Simulation summary

compound, space group, functional, bulk modulus B0 [GPa]
LaIrAl5, "P4/mmm, tetragonal", PBEsol, 98